First-principles data

a-InGaO (In:Ga = 2:1), Ga atom (bonded to 5 O; to 4 O without the defect; 3.77 Å from the defect) at interstitial H (charge -1; as H on metal; nearest metals Ga at 1.5 Å, In at 2.5 Å, Ga at 2.6 Å, Ga at 3.1 Å and In at 3.4 Å) by HSE06 on r²SCAN geometries (remark: such values missed their lab check; a learned potential made the glass; usually not the lowest form at this charge; includes a lasting rearrangement of the glass) => ⁷¹Ga QCC (C_Q) 19.2 MHz
a-InGaO (In:Ga = 1:1), Ga atom (bonded to 5 O; 3.37 Å from the defect) at an O vacancy holding one H (charge +1; as H on metal; the missing O was bonded to 2 In and 2 Ga; nearest metals Ga at 1.6 Å, In at 2.2 Å, In at 2.3 Å, Ga at 2.6 Å and Ga at 3.6 Å) by LAK on r²SCAN geometries (remark: such values missed their lab check; a learned potential made the glass) => ⁷¹Ga QCC (C_Q) -18.0 MHz
amorphous In-Ga-Zn-O (In:Ga:Zn = 3:2:1), Ga atom (bonded to 4 O; 3.34 Å from the defect) at an O vacancy with one H 6.8 Å away (charge +1; as H on metal; the missing O was bonded to 2 In, 1 Ga and 1 Zn; the metals nearest to the vacant site are Zn at 1.9 Å, In at 1.9 Å, Ga at 2.3 Å, In at 2.5 Å and In at 3.4 Å) by DFT (r2SCAN) (remark: such values missed their lab check; a learned potential made the glass; includes a lasting rearrangement of the glass) => ⁷¹Ga QCC (C_Q) 18.7 MHz, quadrupolar asymmetry parameter η_Q 0.44
amorphous In-Ga-Zn-O (In:Ga:Zn = 1:4:1), Ga atom (bonded to 5 O at 1.86 to 2.12 Å), melt-quench model no. 5, without defects by r²SCAN with semicore states (remark: such values missed their lab check; a learned potential made the glass) => ⁷¹Ga QCC (C_Q) -31.6 MHz
amorphous In-Ga oxide (In:Ga = 1:2), Ga atom (bonded to 4 O; 2.93 Å from the defect) at interstitial H (charge -1; as a hydroxyl; nearest metals Ga at 2.5 Å, In at 2.6 Å, Ga at 2.8 Å, In at 2.9 Å and Ga at 2.9 Å) by DFT (r2SCAN) (remark: such values missed their lab check; a learned potential made the glass; metals trap two of the electrons, and in HSE06 such forms are almost never as stable as charge +1; includes a lasting rearrangement of the glass) => ⁷¹Ga QCC (C_Q) 5.9 MHz, quadrupolar asymmetry parameter η_Q 0.78
a-GaZnO (Ga:Zn = 2:1), Ga atom (bonded to 4 O at 1.83 to 1.89 Å) (the higher in coupling of 2 such), melt-quench model no. 3, without defects by LAK on r²SCAN geometries (remark: such values missed their lab check; a learned potential made the glass) => ⁷¹Ga QCC (C_Q) -10.3 MHz
a-GaZnO (Ga:Zn = 5:1), Ga atom (bonded to 4 O; 3.81 Å from the defect) at an O vacancy holding one H (charge +1; as H on metal; the missing O was bonded to 3 Ga; nearest metals Ga at 1.6 Å, Ga at 1.9 Å, Ga at 2.3 Å, Ga at 3.2 Å and Ga at 3.6 Å) by HSE06 on r²SCAN geometries (remark: such values missed their lab check; a learned potential made the glass; includes a lasting rearrangement of the glass) => ⁷¹Ga QCC (C_Q) -14.8 MHz
Ga2O3 in the amorphous phase, Ga atom (bonded to 4 O; 3.37 Å from the defect) at an O vacancy holding two H (charge +2; as one H on metal and a hydroxyl; the missing O was bonded to 3 Ga; nearest metals Ga at 1.7 Å, Ga at 2.1 Å, Ga at 2.9 Å, Ga at 3.3 Å and Ga at 3.4 Å) by DFT (r2SCAN) (remark: such values missed their lab check; a learned potential made the glass) => ⁷¹Ga QCC (C_Q) 21.2 MHz, quadrupolar asymmetry parameter η_Q 0.25
amorphous In-Ga-Zn-O (In:Ga:Zn = 1:3:2), Ga atom (bonded to 5 O at 1.81 to 2.35 Å), melt-quench model no. 6, without defects by LAK on r²SCAN geometries (remark: such values missed their lab check; a learned potential made the glass; the sign means little, as η is near 1) => ⁷¹Ga QCC (C_Q) -19.3 MHz
a-InGaO (In:Ga = 1:5), Ga atom (bonded to 5 O; 3.62 Å from the defect) at an O vacancy holding two H (charge 0; as two H on metals; the missing O was bonded to 3 Ga; nearest metals Ga at 2.0 Å, Ga at 2.1 Å, Ga at 2.5 Å, Ga at 3.4 Å and In at 3.5 Å) by LAK on r²SCAN geometries (remark: such values missed their lab check; a learned potential made the glass) => ⁷¹Ga QCC (C_Q) 13.7 MHz
amorphous In-Ga-Zn oxide (In:Ga:Zn = 2:3:1), Ga atom (bonded to 4 O at 1.81 to 1.87 Å) (the 3rd highest in coupling of 3 such), defect-free, quenched sample 7 by r²SCAN with semicore states (remark: such values missed their lab check; a learned potential made the glass; the sign means little, as η is near 1) => ⁷¹Ga QCC (C_Q) -12.3 MHz
amorphous In-Ga-Zn-O (In:Ga:Zn = 1:3:6), Ga atom (bonded to 4 O at 1.82 to 1.86 Å) (the lower in coupling of 2 such), melt-quench model no. 7, without defects by r²SCAN with semicore states (remark: such values missed their lab check; a learned potential made the glass) => ⁷¹Ga QCC (C_Q) 11.9 MHz
a-GaZnO (Ga:Zn = 1:2), Ga atom (bonded to 4 O at 1.79 to 1.99 Å), melt-quench model no. 6, without defects by r²SCAN with semicore states (remark: such values missed their lab check; a learned potential made the glass) => ⁷¹Ga QCC (C_Q) 30.8 MHz
InGaZnO4 quenched into the amorphous state at 3 K ps⁻¹, Ga atom (with a share of the trapped electrons; neighbours O at 1.94, 1.98, 2.07 and 2.25 Å; nearest metal Zn at 2.53 Å; 1.91 Å from the defect) at an O vacancy holding one H (charge -1; as H on metal; the missing O was bonded to 1 In, 1 Ga and 2 Zn; nearest metals Zn at 1.3 Å, Ga at 1.9 Å, Zn at 1.9 Å, In at 2.6 Å and Ga at 3.2 Å) by HSE06 on r²SCAN geometries (remark: such values missed their lab check; a learned potential made the glass; it may ionize in a larger cell; metals trap two of the electrons, and in HSE06 such forms are almost never as stable as charge +1) => ⁷¹Ga QCC (C_Q) -19.6 MHz, quadrupolar asymmetry parameter η_Q 0.51
amorphous In-Ga-Zn oxide (In:Ga:Zn = 2:1:1), Ga atom (bonded to 4 O and 1 H; to 5 O without the defect; 2.02 Å from the defect) at an O vacancy holding one H (charge -1; as H on metal; the missing O was bonded to 1 In and 2 Ga; nearest metals Ga at 1.9 Å, Ga at 2.0 Å, In at 2.3 Å, In at 3.0 Å and Zn at 3.5 Å) by DFT (r2SCAN) (remark: such values missed their lab check; a learned potential made the glass; it may ionize in a larger cell; metals trap two of the electrons, and in HSE06 such forms are almost never as stable as charge +1) => ⁷¹Ga QCC (C_Q) 30.6 MHz, quadrupolar asymmetry parameter η_Q 0.26
a-GaZnO (Ga:Zn = 1:1), Ga atom (bonded to 4 O; 3.80 Å from the defect) at interstitial H (charge -1; as a hydroxyl; nearest metals Zn at 2.2 Å, Zn at 2.5 Å, Ga at 2.7 Å, Ga at 2.8 Å and Ga at 3.0 Å) by LAK on r²SCAN geometries (remark: such values missed their lab check; a learned potential made the glass; metals trap two of the electrons) => ⁷¹Ga QCC (C_Q) 22.2 MHz